* Mn2S3 in R-3, (11-26) facet, terminated by 3 S, with 4 Mn beneath: DFT (r2SCAN) half the trace of the surface stress tensor (tensile positive) 1.4 N/m
* Al2Au2Sn in P6_3/mmc, (0001) facet, terminated by a half-occupied layer of Sn, with Au beneath: DFT (r2SCAN) half the trace of the surface stress tensor (tensile positive) -0.1 N/m